First-principles data

vdW-DF3-opt2 predicts that Pb_Mo in Mo2C [P-31m] (site fraction 1/18) (remark: doubtful: it includes the strain energy of another functional's geometry) has a substitution energy of 4.30 eV.

vdW-DF2 predicts that P substituting for S in HfSn3S2Se6 [P2/m] (1 in 4) (remark: doubtful: it includes the strain energy of another functional's geometry) has a substitution energy of 1.79 eV.